DFT results

Compound, Case, Method, Remark, Result
a-InGaZnO4 at a low density of 4.75 g/cm³, "O atom (bonded to 1 In and 2 Ga; 3.64 Å from the defect) at interstitial H (charge +1; as a hydroxyl; nearest metals Ga at 2.5 Å, Ga at 2.5 Å, Zn at 2.6 Å, In at 2.9 Å and In at 3.2 Å)", HSE06 on r2SCAN geometries, such values missed their lab check; a learned potential made the glass; the structure isn't a minimum in HSE06, ¹⁷O quadrupolar coupling constant C_Q 5.03 MHz
"SiOCH, modeled as methylated amorphous SiO2 with 2.8 Si-CH3 and 1.4 OH per nm²", "reaction O-H* + HfCl4 → O-HfCl3* + HCl at a full inhibitor layer of bis(dimethylamino)dimethylsilane (bound by SiMe2(NMe2)2 + H* → SiC4H12N* + C2H7N; 0.7 per nm²), surface cell area 1.45 nm²", r2SCAN+rVV10, one patch of a glass that a learned potential made; the slab may have a lower form, partial charge of the reacting O atom at the transition state from Bader analysis -1.47 e; partial charge of the reacting H atom at the transition state from Bader analysis 0.48 e; partial charge of the reacting Hf atom at the transition state from Bader analysis 2.49 e; partial charge of the reacting Cl atom at the transition state from Bader analysis -0.52 e